DFT results

| crystal | space group | system | functional | remark | result |
|---|---|---|---|---|---|
| O$_{3}$ on CO-precovered Ir(111) (7.8 CO/nm²) | - | simulation cell of 1.03 nm² in the surface plane | rev-vdW-DF2 | this method missed its lab check on clean surfaces; the layer rearranges into a higher form than its reference, and a lower one may exist; an adsorbed state may be short-lived; it may split as it lands | binding energy to the surface (negative if bound) -2.31 eV; ΔΔE_ads vs. clean surface (positive = weaker binding) 0.37 eV |
| monoclinic ZrO2 | P21/c | N on O's site next to Si on Zr's site, charge 0, spin 1/2, on the O site with 4 Zr at a mean 2.21 Å, about C1 symmetry, nucleus: N with 1 Si at 1.77 Å and 3 Zr at 2.42 to 2.86 Å, part of the defect and with the most spin | r2SCAN on HSE06 geometries | this charge is never the stable one | quadrupolar coupling constant C$_{Q}$ for nitrogen-14 4.71 MHz; Voronoi spin population of the atom 0.768 electrons |
| rutile TiO2 | P42/mnm | Pd on Ti's site, charge +2, spin 1, about Cs symmetry, nucleus: O with 1 Pd at 1.94 Å and 2 Ti at 2.14 to 2.18 Å, with the most spin, mean of 2 alike | r2SCAN on HSE06 geometries | a lower, rearranged state exists | quadrupolar coupling constant χ of oxygen-17 -6.82 MHz; Voronoi spin population of the atom 0.655 electrons |
| tetragonal Ti$_{2}$CN | I4$_{1}$/amd, No. 141 | vacancy-mediated cadmium diffusion, ordered alloy, substitutional on the Ti site, paired with a Ti vacancy | optB86b-vdW on r2SCAN geometries | the same calculation in r2SCAN missed its lab check | E$_{a}$ for diffusion at constant c$_{v}$ 4.17 eV |
| one Ti atom filling a single Si vacancy in the top atomic layer of the Si-terminated (021) facet of ZrSi$_{2}$ | - | setting with b > a > c | r2SCAN+rVV10 on rescaled rev-vdW-DF2 geometries | the same calculation in rev-vdW-DF2 missed its lab check on pure metals; magnetic, but relaxed without spin | substitutional formation energy E$_{form}$ (Ti supplied by solid titanium, Si removed to solid silicon) 1.71 eV; ΔE$_{seg}$ (this site minus the equivalent site at 5.6 Å depth) 0.65 eV |
| amorphous indium-gallium oxide (1:5 In:Ga) | - | Ga atom (bonded to 5 O; 3.74 Å from the defect) at interstitial H (charge -1; as H on metal; nearest metals Ga at 1.7 Å, In at 1.8 Å, Ga at 2.3 Å, In at 2.8 Å and Ga at 3.6 Å) | HSE06 on r2SCAN geometries | such values missed their lab check; a learned potential made the glass; usually not the lowest form at this charge | ⁷¹Ga quadrupolar coupling constant C_Q 20.1 MHz |
| zinc-blende ZnSe | F-43m | interstitial K | r2SCAN with HSE06 band edges | a lower state may be missing | maximum stable charge state, q$_{max}$ 1 e; minimum stable charge q$_{min}$ 0.00 e |
| reaction Al(CH3)3* → Al(CH3)2* + CH3* on Al/Ni-terminated NiAl(110) precovered with 3.0 Me-amd per nm² | - | 1.64 nm² cell, Me-amd: N,N'-dimethylacetamidinate | RPBE//rev-vdW-DF2 | the saddle has no imaginary mode on a rigid slab | reverse reaction barrier with respect to separately adsorbed products 1.15 eV; transition-state energy referenced to the vapor-phase reactant 3.54 eV |
| La/Nb-codoped HfO$_{2}$ in the antipolar Pbca phase, 6.25 cation% La and 6.25 cation% Nb | - | film constrained in plane to the (001) net of the polar phase, biaxially strained by -2%, own lowest-energy orientation, alloy modeled by one Hf$_{28}$La$_{2}$Nb$_{2}$O$_{64}$ SQS | r2SCAN+rVV10 | - | ECN(O) 3.3; mean O bond length 2.132 Å |
| (Zn, Si) co-doped layered hexagonal Al$_{0.67}$Sc$_{0.33}$N with 2.08% Zn and 2.08% Si on the cation sites, layers held flat | - | σ = 0, single SQS configuration, Al$_{30}$Sc$_{16}$SiZnN$_{48}$ | r2SCAN+rVV10 | - | ECN(Al) 4.6; mean Al bond length 1.975 Å; ECN(Sc) 4.8; mean Sc bond length 2.109 Å; ECN(Zn) 4.2; mean Zn bond length 2.083 Å |
| AlCl₃(a) → AlCl₂(a) + Cl(a) on Al-terminated Al₃Ti(110) predosed to a coverage of 8.6 Br atoms/nm² | - | 1.4 nm² cell | rev-vdW-DF2 | this method missed its lab check on clean surfaces' barriers; the surface itself rearranges; the layer has a lower arrangement that the search missed; the layer rearranges into a higher form than its reference, and a lower one may exist; may include a further rebuilding of the surface; only an estimate, as no saddle converged | barrier height from the adsorbed reactant to the transition state 1.08 eV |
| ordered Hf$_{0.5}$Zr$_{0.5}$O$_{2}$ | Pc, No. 7 | gallium–vacancy defect pair ($\mathrm{Ga_{Hf}}$–$\mathrm{v_{O}}$), polar orthorhombic phase, Hf and Zr in alternate (001) planes, charge -2, spin 1/2, on the O site with 2 Hf and 1 Zr at a mean 2.11 Å, about C1 symmetry, nucleus: Hf with 6 O at 2.03 to 2.33 Å, 3.3 Å from the atom with the most spin | DD-PBE0 on HSE06 geometries | hardly checked against measurements for such a metal; the isotropic part lacks core polarization | ¹⁷⁷Hf Fermi contact hyperfine interaction 1.39 MHz; dipolar ¹⁷⁷Hf hyperfine coupling constant T (A∥ = a$_{iso}$ + 2T) 3.07 MHz |
| GeS$_{2}$ with an amorphous structure | - | one CO2 molecule, bottleneck of one cell, d(center–nearest atom) = 1.87 Å in the unperturbed host, guest–host d$_{min}$ = 2.87 Å for O···S | PBE0-D3(BJ) on r2SCAN+rVV10 geometries | not checked against measurements; a learned potential made the glass | E$_{TS}$ − E$_{gas}$ for permeation (TS: highest point of the easiest path through the glass, gas: free-gas reference state) 0.38 eV |
| amorphous indium-zinc oxide (2:1 In:Zn) | - | In atom (bonded to 6 O; 2.48 Å from the defect) at interstitial H (charge +1; as a hydroxyl; nearest metals Zn at 2.4 Å, In at 2.5 Å, Zn at 2.5 Å, In at 2.9 Å and Zn at 3.1 Å) | HSE06 on r2SCAN geometries | such values missed their lab check, which had only other elements; a learned potential made the glass | indium-115 quadrupolar coupling C_Q -121 MHz |
| gas-phase dissociative electron attachment e⁻ + Pt(MeCp)Me2(NH2) → PtMe2(NH2)⁻ + MeCp | - | - | B2GP-PLYP-D3(BJ)//ωB97X-D3(BJ) | not checked against measurements | thermochemical onset at 0 K 0.73 eV |
| interstitially incorporated Ag in amorphous HfSiO$_{4}$ | - | charge q = 0, average of all cells | r²SCAN | a learned potential made the glass; charge or spin leaves the guest in some cells | QTAIM charge of Ag at the transition state of migration 0.67 e; total magnetic moment at the transition state of migration 1 μB; shortest interatomic distance to Ag at the migration transition state 2.20 Å; deformation energy of the glass at the diffusion transition state 1.94 eV |